Computed values

formula, symmetry, system, method, remark, result
ThSiSe, "I4/mmm, No. 139", "point defect Ni_Si, substituted fraction x = 1/10", DFT-r2SCAN, doubtful, substitution energy 0.83 eV
Al₄Ga₃P₆As, "Cm, No. 8", "point defect Pb_Ga (site 1 of 3), substituted fraction x = 1/9", r²SCAN+rVV10, -, substitution energy 2.42 eV
La₂SeSTe₄, -, "neutral point defect V_Se in a sheet, 32 atoms/cell", DFT-r2SCAN, -, height difference Δz between the highest and lowest atoms 8.971 angstrom; mean radial shift ⟨Δr⟩ of the defect's first neighbours (negative if inward) 0.090 angstrom; largest atomic shift in the host crystal 0.152 angstrom
TiN3Cl3, P-1, -, HSE06+D3(BJ), -, calculated largest energy gap near the Fermi level 3.646 eV; calculated E_LUMO − E_HOMO 3.646 eV
TaRb₂CsS₂Se₂, "Fmm2, No. 42", -, DFT-r2SCAN, -, mean Cs–neighbor distance (6 nearest neighbors) 3.667 angstrom
Sc3PtZn3Si2, P-62m, -, MACE-MPA-0 (machine-learned potential), -, "second-order elastic constant C44 72.06 GPa; νH 0.241; speed of sound (longitudinal, polycrystalline) 5.043 km s⁻¹; isotropic aggregate VS 2.944 km s⁻¹; ΘD (elastic) 377.9 K"
Hg₅Mn₂, -, "(100) slab, thickness of about 10 Å, with substitution of the outermost Hg by Au", DFT-PBEsol, -, net magnetization 1.11 μB per atom
Al₅Mn(10-10) surface, "P-62m, No. 189", film 4.0 angstroms in thickness, HSE12s, doubtful, work function φ 4.08 eV
Pt₄Rh₄TiSc₃Mg₄, "P-42m, No. 111", -, PET-OMAD-S (machine-learned potential), -, atomic volume 15.5 Å³ per atom
HgAg₂GeSe₃Te(010) surface, "Cm, No. 8", film 12.6 angstroms in thickness, HSE12, -, calculated direct band gap 1.664 eV
HgIn₄SeTe₂, "P2/m, No. 10", "neutral point defect V_In (next to 1 Hg, 2 Se and 3 Te), 32 atoms/cell", DFT-PBEsol, -, N(E) within ~0.4 eV of EF 0.379 states/eV per atom
BiSrK, -, "(10-10) slab, thickness of about 10 Å, with substitution of the outermost Bi by P", optPBE-vdW, -, work function φ 3.40 eV
CaAuGa6, P4/mmm, "Cu substituting for Au, 1 in 4", DFT-r2SCAN, -, substitution energy 0.30 eV
Sc₅GeS₄, -, "(110) slab, ~12 Å slab cut parallel to {210} of the cubic parent structure, with Y occupying the outermost Sc sites", DFT-HSE06, -, calculated energy gap 0.00 eV
NaSr3RuO6, R-3c, "neutral Na vacancy, 44-atom cell", DFT-PBEsol, not the ground state; doubtful: two programs disagree under PBEsol, total spin magnetic moment of the cell 11 μB
Ti₂GeO₆, "C2/c, No. 15", -, HSEsol, -, calculated largest energy gap near the Fermi level 5.671 eV; calculated E_LUMO − E_HOMO 5.671 eV
ZnRu₄Ti₅(101) surface, "P4/mmm, No. 123", film 9.0 angstroms in thickness, DFT-HSE06, doubtful: it includes the strain energy of another functional's geometry, surface energy 2.90 J/m^2
WTaS₄, "P-6m2, No. 187", "neutral point defect V_W, 24 atoms/cell", r²SCAN+D3(BJ), -, mean radial shift ⟨Δr⟩ of the defect's first neighbours (negative if inward) 0.055 angstrom; largest atomic shift in the host crystal 0.106 angstrom
Nb2Cu3Al, P63/mmc, "(10-10) surface, 8.5 Å film", DFT-r2SCAN, -, mean nearest-neighbor separation 2.478 angstrom; z_max − z_min of the slab's atomic positions 7.165 angstrom; minimum nearest-neighbour distance 2.363 angstrom
SnPd₅Y, "P4/mmm, No. 123", -, DFT-HSE06, -, second-order elastic constant C33 175.9 GPa; second-order elastic constant C44 65.31 GPa; νH 0.335
NiAs-type MgTe, P63/mmc, "(11-20) surface, 6.3 Å film", revTPSS, doubtful: it includes the strain energy of another functional's geometry, surface energy 0.55 J/m^2
cation-ordered rock-salt lithium orthoniobate, -, "point defect Y_Nb, substituted fraction x = 1/4", DFT (LDA), -, total spin magnetic moment of the cell 2 μB; maximum spin magnetic moment on a single atom 0.251 μB
NbV4Mn5, P4/mmm, -, PET-OMat-S (machine-learned potential), -, atomic volume 12.4 Å³ per atom
Al₃Ta₅, "Fmmm, No. 69", "point defect Sn_Ta (14-fold site), substituted fraction x = 1/20", r²SCAN+rVV10+SOC, doubtful: it includes the strain energy of another functional's geometry, substitution energy 1.28 eV